Simulation summary

Formula, Case, Functional, Remark, Reaction energy (from the separated reactants to the separated products) [eV], Desorption energy of the gaseous product [eV]
"GaF3(01-12), fivefold site", "ligand transfer F* + SiHCl(CH3)2 → Cl* + SiHF(CH3)2, which hands Cl to a top Ga atom (originally bonded to 5 F), in-plane supercell area: 2.01 nm2", RPBE//r2SCAN+rVV10, not checked against measurements; the ligand ends on another atom, -0.46, -0.43